Computed values

* Si-rich a-SiN:H with 13 at.% H (Si52N56H16 model), reaction Si-N + HBr → Si-Br + H-N of one molecule with one Si-N bond, one representative bond, length 1.75 Å, reacting Si center with 1 H and 3 N neighbors, departing N with 3 Si at 108° and 133° relative to the bond: r²SCAN+rVV10 (remark: the glass is a bond-switching model; the highest of 2 saddles) zero-point energy correction to the transition-state energy relative to the free gas and the empty glass 0.00 eV